DFT results

Formula & Space group & Theory & Result \\
\hline
AlLaPt & No. 189 & r2SCAN & density 9.15 g/cm³; energy above the convex hull of competing phases 13 meV/atom; E_coh 5.51 eV atom⁻¹; D(EF) 0.64 per eV per atom \\
Na3Ni3O8Sn & No. 12 & r2SCAN+U & E_form -1.4 eV atom⁻¹ \\
Li3P2Sc & No. 164 & r2SCAN & net magnetic moment μ 0.0 μB per atom \\
β-ferrous selenide & No. 129 & r2SCAN+rVV10 & maximum local magnetic moment 3.05 μ_B; magnetic polarization J 0.00 T; E(lowest non-FM order) − E(FM) -354.3 meV per magnetic atom \\